IrRhPt6 (P-6m2)
functional: SevenNet-0 (machine-learned potential)
volume per atom: 15 Å3/atom

ZrAgZnC2 (I-4m2), biaxially strained by -0.8% in the (001) plane
functional: PET-OMAD-S (machine-learned potential)
total energy per atom referenced to zero strain: 1.361 meV atom⁻¹
avg. in-plane stress (+ = tension): -1.492 GPa

MnPd2Al (Fm-3m), fixed MnCu2Al cell
functional: PET-OMat-S (machine-learned potential)
remark: without LO-TO splitting
ω_max(Γ): 318 1/cm

SiGeN2F2 (Cmmm), under an applied pressure of 6 GPa
functional: HSE06@PBE
calculated bandgap energy: 2.9 eV

Cd3Se2Te (P3m1), biaxially strained by +2% in the (0001) plane
functional: MACE-MPA-0+D3(BJ) (machine-learned potential)
total energy per atom referenced to zero strain: 5.422 meV atom⁻¹
avg. in-plane stress (+ = tension): 1.387 GPa

Sn2Te3S (Cm)
functional: rev-vdW-DF2
electronic density of states near the Fermi level (within about 0.4 eV): 0.531 states/eV per atom

Cd4SeTe3 (Cm), Cm atomic arrangement with 46% mixed pairs
functional: HSE06 hybrid DFT
remark: doubtful: it includes the strain energy of another functional's geometry
energy per atom referenced to the Cm-ordered phase with 42% unlike pairs: -2.402 meV atom⁻¹

Ta (Im-3m), +1% biaxial strain in the (001) plane
functional: DFT (PBEsol)
electronic density of states near the Fermi level (within about 0.2 eV): 1.318 states/eV per atom
Fermi-surface average of vF: 6.069 10⁵ m/s
total energy per atom referenced to zero strain: 2.664 meV atom⁻¹
avg. in-plane stress (+ = tension): 2.565 GPa

Ca5Co2Cd (I4/mcm)
functional: DFT (PBE)
enthalpy of formation: 0.0 eV/atom

LiNiSn2 (P-3m1)
functional: MACE-MPA-0 (machine-learned potential)
lowest ω_opt(Γ) (< 0 if imaginary): 116.4 1/cm

RuRhTi2 (P4/mmm), fixed RuRhAl2 cell
functional: DFT (PBE)
electronic density of states near the Fermi level (within about 0.2 eV): 0.752 states/eV per atom
Fermi-surface average of vF: 4.055 10⁵ m/s

BaPbZr2O6 (Pmm2), uniaxial strain ε = +1.6% along [001]
functional: DFT (PBE)
volume per atom: 15 Å3/atom

Cd2ZnS3 (Imm2), under an applied pressure of 6 GPa
functional: PET-OMat-S (machine-learned potential)
volume per atom: 22 Å3/atom

Zr9Fe7Ga14 (Fm-3m)
functional: DFT (PBE)
lattice parameter a: 12.65 Å

MgCd2Se3 (Imm2)
functional: PBEsol+D3(BJ)
effective mass of electrons: 0.10 m_e

CsHgBr3 (Pm-3m), under an applied pressure of 0.5 GPa
functional: PBE+D3
electronic density of states near the Fermi level (within about 0.2 eV): 0.142 states/eV per atom